Computed values

Compound & System & Functional & Energy relative to the R-3m (form 1) structure [meV/atom] \\
\hline
3R graphite (carbon) & initial space group R-3m, form 2 & DFT-LDA & -4.36 \\